DFT results

| formula | case | method | remark | mean length of the bonds involved in the stretch [Å] | longitudinal interatomic force constant (Cartesian IFC) of the bond [eV/Å²] |
|---|---|---|---|---|---|
| α-cristobalite SiO2(101) with 4.9 single silanols per nm² | band of the antisymmetric Mo-Cl stretch of Cl bonded to Mo (the higher in wavenumber of 2 such; one mode per cell) at the reacting site before the step O-MoCl4* + NH3 → O-MoCl3(NH2)* + HCl (earlier: MoCl5 binds at O-H and loses Cl as HCl), 1.6 nm² cell | r2SCAN+rVV10 | - | 2.246 | 14.7 |
| otherwise H-covered Si(001)-2×1 | band of the Ge-H stretch of GeH bonded to Ge and two Si (2 modes per cell) at the reacting site after the step Cl* + H* → HCl(g) (with one atom from each of two neighbouring top atoms that aren't dimerised (GeH-Cl and GeH-H); each site atom also has an outer H), 2.4 nm² cell | r2SCAN+rVV10 | the product may have lower forms | 1.538 | 15.2 |